First-principles data

According to DFT (PBE), monoclinic ordered Sn0.5Ge0.5WO5 [No. 6] has a calculated band gap Eg of 0.84 eV. At the DFT (PBEsol) level, tetragonal YTiGe (100) [No. 129] (film thickness 4.0 Å) shows an E_surf of 1.65 J/m². According to DFT (PBEsol), a substitutional Er impurity at the Ti site in orthorhombic TiO2 [No. 74] ((100)-oriented, in-plane biaxial strain of +3%, 1 of 10 sites doped) has a net spin magnetic moment per cell of 4 Bohr magnetons and a largest on-site spin moment of 3.093 Bohr magnetons. At the PET-OMat-S (machine-learned potential) level, tetragonal FeCoPd [No. 107] (remark: doubtful: it relaxed to a cell whose proportions differ from the given one's by over 8%) shows a bulk elastic modulus of 170 GPa. At the optB86b-vdW level, orthorhombic Ag3Cd (100) [No. 58] (film thickness 10.0 Å) shows a work function φ of 4.58 eV. At the PET-MAD-S 1.6 (machine-learned potential) level, fluorite-type BaCl2 shows a formation energy from the elements of -2.98 eV/atom. In experiments on BaCl2 (Pnma), the formation enthalpy is -855 kJ/mol, or -2.954 eV/atom (298 K). According to MACE-MPA-0 (machine-learned potential), rhombohedral Fe5Ni [No. 166] has a formation energy from the elements of 0.59 eV/atom. At the revTPSS level, trigonal Ti3Nb3Al2C4 [No. 164] (remark: doubtful: it includes the strain energy of another functional's geometry) shows a formation energy from the elements of -0.79 eV/atom.